Computed values

Crystal, Method, Interface spacing [angstrom]
strontium oxide (001) covered by titanium nitride (001), r2SCAN+rVV10, 2.45
calcium stannate (001) covered by iridium(001), r2SCAN+rVV10, 1.42
lanthanum scandate (001) covered by lead(001), r2SCAN+rVV10, 2.54
indium tantalate (010) covered by osmium(0001), r2SCAN+rVV10, 1.99
quartz-type silica(0001) covered by iridium(111), r2SCAN+rVV10, 3.31
Nb(110) on MgF2(100) (rutile structure), r2SCAN+rVV10, 2.05
calcium fluoride (110) covered by scandium(0001), r2SCAN+rVV10, 2.37
Fe(110) on LaAlO3(10−14) (rhombohedral perovskite structure), r2SCAN+rVV10, 1.56